Computed values

When HfTeHI [#160] is calculated with SOGGA11, the electron band mass is 0.73 m₀.
When NaBaTiBiO6 [#216] (biaxial ε∥ = -0.5%, (001) plane) is calculated with r2SCAN (remark: doubtful), the electron band mass is 0.35 m₀.
We ran AK13 on tetragonal HfO2 and found that its electron band mass is 0.92 m₀.
When V2MoO8 [Cmm2] (+1% biaxial strain in the (010) plane) is calculated with PBEsol, the electron band mass is 0.87 m₀.